Ca₂PI (space group R3̄m, no. 166), (112̄0) slab, 17.2 Å film | AM05 | E_vac − E_VBM: 3.4 eV
HgCd₂S₂Se (space group P3m1, no. 156), (112̄0) slab, 8.4 Å film | DFT-PBEsol | E_vac − E_VBM: 5.7 eV